DFT results

Crystal & Space group & Case & Method & Remark & Result \\
\hline
Si$_2$CGe & P3m1 & pressure: 4 GPa & GGA-PBEsol & - & density of electronic states g(E) within roughly 0.4 eV on either side of the Fermi level 0.283 states/eV per atom \\
double perovskite IrLaBa$_2$O$_6$ & R-3 & (0001)-plane biaxial strain: -2.4% & rSCAN & - & magnetization M 0.20 μB/atom \\
ordered Hf$_{0.75}$Zr$_{0.25}$O$_2$ & P-4m2 & +2.4% equibiaxial strain in (001), other strain components zero & MS2 & doubtful & hole eff. mass (directional harmonic avg.) 1.415 m_0 \\
ZrSi4C3Ge2 & P3m1 & - & PET-OMAD-S (machine-learned potential) & doubtful: it includes the strain energy of another functional's geometry & ΔE$_f$ 0.02 eV atom⁻¹ \\
MoTi$_3$Si$_8$ & P2/m & - & GGA-PBE & - & crystal density 4.542 g/cm³; mean nearest-neighbor separation 2.621 Å; lattice constant a 4.683 Å; cell length b 4.548 Å; lattice parameter c 7.974 Å; β angle of the conventional unit cell 91.76 deg \\
SnCuMg$_6$ & Amm2 & (001)-plane biaxial strain: +2% & PBE+D3(BJ) & - & density of electronic states g(E) within roughly 0.2 eV on either side of the Fermi level 0.358 states/eV per atom \\
CrMo$_2$Ta$_3$N$_6$ & C2/m & (001)-plane biaxial strain: -0.75% & r2SCAN meta-GGA & - & density of electronic states g(E) within roughly 0.4 eV on either side of the Fermi level 0.348 states/eV per atom \\
ordered In$_{0.5}$Al$_{1.5}$O$_3$ & R3 & - & SevenNet-0 (machine-learned potential) & - & ΔE$_f$ -2.62 eV atom⁻¹ \\
B2NP & P-6m2 & - & DFT-LDA & - & m$_e$* 0.09 m_0 \\
BiSbTe$_3$ & C2/m & C2/m chemical order, 67% hetero-pairs & MACE-MPA-0+D3(BJ) (machine-learned potential) & - & volume per atom 32.8 A^3/atom \\
Li$_2$MnF$_6$ (lithium hexafluoromanganate(IV)) & Cmmm & - & PBE+U & doubtful: it includes the strain energy of another functional's geometry & total energy with respect to the P42/mnm-ordered phase 107.1 meV atom⁻¹ \\
ordered MgSn$_{0.5}$Ge$_{0.5}$O$_3$ & Cm & (100)-plane biaxial strain: -1.6% & GGA-PBEsol & - & energy relative to the unstrained structure 4.100 meV atom⁻¹; mean in-plane stress σ$_∥$ (positive = tensile) -3.287 GPa \\